Calculated properties

Task: estimate the RPBE ΔSCF on r2SCAN+rVV10 geometries result for a C atom (bonded to H and 2 C, and to Ta of the surface; C-C 1.38 to 1.46 Å, C-surface Ta 2.74 Å; one of 2 alike) of intact adsorbed CoCp2 on distorted cubic TaN(100) without adsorbates (coverage 0.65 per nm²) (remark: its lab check passed, but had no case like this; the thin slab distorts; the surface is metastable, as it has a lower form; partly dissociated, with a bond stretched by over 18%; the slab is probably too thin, so it may be 0.4 eV off).
Answer: core-level C 1s binding energy (from the Fermi level, calibrated to one measured line) 284.45 eV

Task: estimate the r2SCAN on HSE06 geometries result for Ir on In's site in bixbyite In2O3 (Ia-3) (charge +3, spin 3/2, on the In site with 6 O at a mean 2.18 Å, about S6 symmetry, nucleus: In with 6 O at 2.11 to 2.27 Å, 3.88 Å from the atom with the most spin, mean of 6 alike) (remark: the isotropic part lacks core polarization).
Answer: isotropic ¹¹⁵In hyperfine coupling a -6.28 MHz and axial ¹¹⁵In hyperfine coupling b (A∥ = a + 2b) 0.58 MHz